Simulation summary

- GaAs, gallium–silicon defect pair (GaAs–SiAs), charge +1, spin 1, about Cs symmetry, nucleus: Ga with 3 Ga at 2.55 to 2.59 Å, part of the defect and with the most spin: r2SCAN on HSE06 geometries (remark: the ground state is unsure) N↑ − N↓ in the atom's Voronoi cell 0.482 electrons
- MgO, lithium–lithium defect pair (LiMg–LiMg), charge -1, spin 1/2, about C2v symmetry, nucleus: Mg with 6 O at 2.04 to 2.13 Å, 2.1 Å from the atom with the most spin, mean of 2 alike: PBEsol on HSE06 geometries (remark: HSE06, which gave the structure, may spread the hole too far) N↑ − N↓ in the atom's Voronoi cell 0.001 electrons
- 4H-SiC, carbon–nitrogen defect pair (CSi–NC), 4H polytype, charge 0, spin 1/2, on the hexagonal site of C and the quasi-cubic site of Si, about Cs symmetry, nucleus: Si with 4 C at 1.87 to 1.90 Å, 2.66 Å from the atom with the most spin, mean of 2 alike: PBEsol on HSE06 geometries N↑ − N↓ in the atom's Voronoi cell 0.038 electrons
- HfO2 [Pca21], Si on Hf's site next to Ta on Hf's site, charge -2, spin 1/2, about C1 symmetry, nucleus: Hf with 7 O at 2.05 to 2.30 Å, 3.47 Å from the atom with the most spin: PBEsol on HSE06 geometries (remark: the electron may be partly the host's own) N↑ − N↓ in the atom's Voronoi cell 0.004 electrons